## NdMg2(111) [Fd-3m] grown on GaN(0001)A [P63mc], fit 2
r2SCAN+rVV10 results
remark: this method failed a lab check: work of separation
work of separation per unit area: 3.60 J m-2

## CuAlO2(11-20) [R-3m] grown on AgScO2(0001) [R-3m], fit 3
r2SCAN+rVV10 results
work of separation per unit area: 1.13 J m-2
closest atomic contact across the interface: 2.19 Å
interfacial dipole shift: -0.0456 eV

## Ta2C(01-11) [P-3m1] grown on HgCdO2(010) [C2/m]
r2SCAN+rVV10 results
remark: this method failed a lab check: work of separation
work of separation per unit area: 4.91 J m-2

## Fm-3m PbS(100) on R-3m TlBiS2(10-14)
r2SCAN+rVV10 results
work of separation per unit area: 0.717 J m-2
closest atomic contact across the interface: 2.89 Å
interfacial dipole shift: -0.00483 eV

## TaN(100) [Fm-3m] grown on CaO(100) [Fm-3m], fit 2
r2SCAN+rVV10 results
remark: this method failed a lab check: work of separation
work of separation per unit area: 0.765 J m-2

## Ir(111) [Fm-3m] grown on HfO2(101) [P42/nmc]
r2SCAN+rVV10 results
remark: this method failed a lab check: work of separation
work of separation per unit area: 1.55 J m-2

## Ir(100) [Fm-3m] grown on Co2MnGa(100) [Fm-3m], fit 2
r2SCAN+rVV10 results
work of separation per unit area: 6.80 J m-2
closest atomic contact across the interface: 2.54 Å
Φ(Ir) − Φ(Co2MnGa): 1.31 eV

## YPd3(100) [Pm-3m] grown on BaTiO3(100) [P4mm]
r2SCAN+rVV10 results
remark: this method failed a lab check: work of separation
work of separation per unit area: 2.70 J m-2